Simulation summary

- PtCu₃ (space group Pm-3m): r²SCAN elastic shear modulus 61 GPa, modulus of elasticity 166 GPa